DFT results

Task: estimate the ωB97M-V//ωB97X-D3(BJ) result for the appearance of O⁺ from gaseous FeOCl under electron impact (co-products: FeCl + 2 e⁻) (remark: not checked against measurements; a ground state's spin is unsure).
Answer: minimum energy thermochemically required for the reaction at 0 K 18.21 eV

Q: What does B2GP-PLYP-D3(BJ)//ωB97X-D3(BJ) give for the dissociative attachment process e + WHF₅ → H⁻ + WF₅ in the gas phase (remark: not checked against measurements)?
A: The minimum energy thermochemically required for the reaction at 0 K is 1.44 eV.

Q: What does ωB97M-V//ωB97X-D3(BJ) give for the gas-phase ion-pair formation e⁻ + SiMe(NCO) → Si(NCO)⁺ + CH3⁻ + e⁻ (remark: not checked against measurements)?
A: The minimum energy thermochemically required for the reaction at 0 K is 9.85 eV.

Task: estimate the PBE0-D3(BJ)//ωB97X-D3(BJ) result for the gas-phase dissociative ionization e⁻ + BH2(SMe) → BH2 + SMe⁺ + 2 e⁻ (remark: not checked against measurements).
Answer: minimum energy thermochemically required for the reaction at 0 K 13.83 eV

Task: estimate the PBE0-D3(BJ)//ωB97X-D3(BJ) result for the gas-phase dissociative ionization e⁻ + OsCl4 → OsCl3⁺ + Cl + 2 e⁻ (remark: not checked against measurements; a ground state's spin is unsure).
Answer: minimum energy thermochemically required for the reaction at 0 K 11.64 eV

Q: What does B2GP-PLYP-D3(BJ)//ωB97X-D3(BJ) give for the gas-phase dissociative ionization e⁻ + YCp3 → YCp2⁺ + Cp + 2 e⁻ (remark: not checked against measurements)?
A: The minimum energy thermochemically required for the reaction at 0 K is 8.96 eV.

Task: estimate the B2GP-PLYP-D3(BJ)//ωB97X-D3(BJ) result for the gas-phase dissociative ionization e⁻ + Si(NH2)(NMe2)3 → Si(NH2)(NMe2)2 + NMe2⁺ + 2 e⁻ (remark: not checked against measurements; a ground state's spin is unsure; the ion is taken intact, though it has a lower isomer).
Answer: minimum energy thermochemically required for the reaction at 0 K 13.03 eV

Task: estimate the PBE0-D3(BJ)//ωB97X-D3(BJ) result for the gas-phase dissociative electron attachment e⁻ + SnCl2(OiPr) → SnCl(OiPr) + Cl⁻ (remark: not checked against measurements).
Answer: minimum energy thermochemically required for the reaction at 0 K -1.62 eV

Q: What does ωB97M-V//ωB97X-D3(BJ) give for the gas-phase dissociative ionization e⁻ + Ru(CO)(PH3) → Ru(CO)⁺ + PH3 + 2 e⁻ (remark: not checked against measurements; a ground state's spin is unsure)?
A: The minimum energy thermochemically required for the reaction at 0 K is 8.62 eV.

Task: estimate the r2SCAN-D4//ωB97X-D3(BJ) result for the gas-phase dissociative electron attachment e⁻ + Ru(dmae)2 → Ru(dmae) + dmae⁻ (dmae: 2-dimethylaminoethoxo) (remark: not checked against measurements; a ground state's spin is unsure).
Answer: minimum energy thermochemically required for the reaction at 0 K 3.39 eV

Q: What does B2GP-PLYP-D3(BJ)//ωB97X-D3(BJ) give for the gas-phase dissociative ionization e⁻ + InO2 → InO + O⁺ + 2 e⁻ (remark: not checked against measurements)?
A: The minimum energy thermochemically required for the reaction at 0 K is 16.01 eV.

Task: estimate the ωB97M-V//ωB97X-D3(BJ) result for gas-phase dissociative attachment (e + Hf(SH)₃ → SH⁻ + Hf(SH)₂) (remark: not checked against measurements).
Answer: minimum energy thermochemically required for the reaction at 0 K 1.53 eV

Q: What does PBE0-D3(BJ)//ωB97X-D3(BJ) give for the gas-phase dissociative electron attachment e⁻ + MnMe → Mn + CH3⁻ (remark: not checked against measurements; a ground state's spin is unsure)?
A: The minimum energy thermochemically required for the reaction at 0 K is 1.62 eV.

Task: estimate the B2GP-PLYP-D3(BJ)//ωB97X-D3(BJ) result for the gas-phase ion-pair formation e⁻ + GaH2F → GaH2⁺ + F⁻ + e⁻ (remark: not checked against measurements).
Answer: minimum energy thermochemically required for the reaction at 0 K 9.29 eV

Q: What does r2SCAN-D4//ωB97X-D3(BJ) give for the gas-phase dissociative electron attachment e⁻ + dmbd → CH3C(CH2)CCH2 + CH3⁻ (parent molecule: 2,3-dimethyl-1,3-butadiene) (remark: not checked against measurements)?
A: The minimum energy thermochemically required for the reaction at 0 K is 3.55 eV.

Q: What does B2GP-PLYP-D3(BJ)//ωB97X-D3(BJ) give for the gas-phase dissociative ionization e⁻ + HfCp2(OMe)2 → HfCp(OMe)2⁺ + Cp + 2 e⁻ (remark: not checked against measurements)?
A: The minimum energy thermochemically required for the reaction at 0 K is 9.39 eV.